## decomposition of surface-bound RuCl4 to surface-bound RuCl3 and Cl on Ru(0001) with 5.9 coadsorbed CH3 per nm², 1.02 nm² cell
harmonic transition-state theory on optB88-vdW//rev-vdW-DF2 results
remark: the same calculation in rev-vdW-DF2 missed its lab check on clean surfaces' barriers; the saddle has no imaginary mode on a rigid slab; the layer rearranges into a higher form than its reference, and a lower one may exist; may be too fast, as any rise to the separated fragments isn't counted
base-10 logarithm of the forward reaction rate constant in s⁻¹ at 200 °C: 10.2
base-10 logarithm of the forward reaction rate constant in s⁻¹ at 300 °C: 10.7
base-10 logarithm of the forward reaction rate constant in s⁻¹ at 400 °C: 11.0
log10 of the reactive uptake coefficient at 300 °C, excluding site blocking by the layer: 0.0

## SiH4* + F* → SiH3* + HF* over Rh(111) at an F precoverage of 11.9 per nm², 1.01 nm² cell
harmonic transition-state theory on rev-vdW-DF2 results
remark: this method missed its lab check on clean surfaces' barriers; it may split as it lands; a lower path, on which other bonds change too, may exist
log₁₀(k1/s⁻¹), forward step, per site with θ = 1 for each adsorbed reactant, T = 200 °C: 3.2
log₁₀(k1/s⁻¹), forward step, per site with θ = 1 for each adsorbed reactant, T = 300 °C: 4.8
log₁₀(k1/s⁻¹), forward step, per site with θ = 1 for each adsorbed reactant, T = 400 °C: 5.9

## reaction Ir(hfac)(CO)* → Ir(hfac)* + CO* on Ir(100), hfac: hexafluoroacetylacetonate
harmonic transition-state theory on r2SCAN+rVV10//rev-vdW-DF2 results
remark: the same calculation in rev-vdW-DF2 missed its lab check on barriers; a bond is so stretched that an adsorbate may be little more than its pieces; the barrier may be far too high, as the path may not begin at the reactant's lowest pose
base-10 logarithm of the forward reaction rate constant in s⁻¹ at 200 °C: 7.7
base-10 logarithm of the forward reaction rate constant in s⁻¹ at 300 °C: 8.6
base-10 logarithm of the forward reaction rate constant in s⁻¹ at 400 °C: 9.2

## reaction MoO2(acac)2* → MoO2(CH3C(O)CHC(CH2)O)(acac)* + H* on Mo(321) precovered with 7.8 H per nm², 1.67 nm² cell, acac: acetylacetonate
harmonic transition-state theory on r2SCAN+rVV10//rev-vdW-DF2 results
remark: the same calculation in rev-vdW-DF2 missed its lab check on clean surfaces' barriers; the barrier may be far too high, as the path may not begin at the reactant's lowest pose; may be too fast, as any rise to the separated fragments isn't counted; further bonds break past the saddle
base-10 logarithm of the forward reaction rate constant in s⁻¹ at 200 °C: 4.3
base-10 logarithm of the forward reaction rate constant in s⁻¹ at 300 °C: 5.9
base-10 logarithm of the forward reaction rate constant in s⁻¹ at 400 °C: 6.9
log10 of the reactive uptake coefficient at 300 °C, excluding site blocking by the layer: 0.0

## RuCl₂(CO)₂(ads) → RuCl₂(CO)(ads) + CO(ads) on mixed-terminated (Al/Ru) RuAl(110)
harmonic transition-state theory on r2SCAN+rVV10//rev-vdW-DF2 results
remark: the same calculation in rev-vdW-DF2 missed its lab check on barriers; an earlier saddle may be higher; the slab's lower magnetic state isn't used
base-10 logarithm of the forward reaction rate constant in s⁻¹ at 200 °C: 8.6
base-10 logarithm of the forward reaction rate constant in s⁻¹ at 300 °C: 9.3
base-10 logarithm of the forward reaction rate constant in s⁻¹ at 400 °C: 9.9
log10 of the site-normalized backward rate constant in s⁻¹ at unit coverages, 300 °C: 9.6

## the reaction Al(CH3)2ClI* + ZrI3* → Zr(CH3)I3* + Al(CH3)ClI* on Al-terminated D023-ZrAl3(110)
harmonic transition-state theory on r2SCAN+rVV10//rev-vdW-DF2 results
remark: the same calculation in rev-vdW-DF2 missed its lab check on barriers; the barrier may be too low, as DFT didn't follow the whole path
log₁₀(k1/s⁻¹), forward step, per site with θ = 1 for each adsorbed reactant, T = 200 °C: 1.7
log₁₀(k1/s⁻¹), forward step, per site with θ = 1 for each adsorbed reactant, T = 300 °C: 3.5
log₁₀(k1/s⁻¹), forward step, per site with θ = 1 for each adsorbed reactant, T = 400 °C: 4.7
log10 of the site-normalized backward rate constant in s⁻¹ at unit coverages, 300 °C: -2.6

## dissociation of adsorbed Al(CH2CHCH2)(CH3)2 into adsorbed Al(CH3)2 and CH2CHCH2 on the Al-terminated NiAl(100) surface
harmonic transition-state theory on optB88-vdW//rev-vdW-DF2 results
remark: the same calculation in rev-vdW-DF2 missed its lab check on barriers; no saddle was found on the path; further bonds break past the saddle
base-10 logarithm of the forward reaction rate constant in s⁻¹ at 200 °C: 12.0
base-10 logarithm of the forward reaction rate constant in s⁻¹ at 300 °C: 12.4
base-10 logarithm of the forward reaction rate constant in s⁻¹ at 400 °C: 12.7
log10 of the site-normalized backward rate constant in s⁻¹ at unit coverages, 300 °C: 7.0
log10 of the fraction of gas-phase collisions with the surface that lead to reaction at 300 °C: 0.0

## the reaction CH2CHCH2* → CH2CHCH* + H* on N/Ti-terminated TiN(100)
harmonic transition-state theory on rev-vdW-DF2 results
remark: this method missed its lab check on barriers
base-10 logarithm of the forward reaction rate constant in s⁻¹ at 200 °C: -6.2
base-10 logarithm of the forward reaction rate constant in s⁻¹ at 300 °C: -2.9
base-10 logarithm of the forward reaction rate constant in s⁻¹ at 400 °C: -0.6
log10 of the site-normalized backward rate constant in s⁻¹ at unit coverages, 300 °C: 10.0

## CH3C(CH)N(ads) → CH2C(CH)N(ads) + H(ads) on Al/Cu-terminated θ-CuAl2(101)
harmonic transition-state theory on optB88-vdW//rev-vdW-DF2 results
remark: the same calculation in rev-vdW-DF2 missed its lab check on barriers; the surface itself rearranges
base-10 logarithm of the forward reaction rate constant in s⁻¹ at 200 °C: 0.0
base-10 logarithm of the forward reaction rate constant in s⁻¹ at 300 °C: 2.2
base-10 logarithm of the forward reaction rate constant in s⁻¹ at 400 °C: 3.7
log10 of the site-normalized backward rate constant in s⁻¹ at unit coverages, 300 °C: 5.1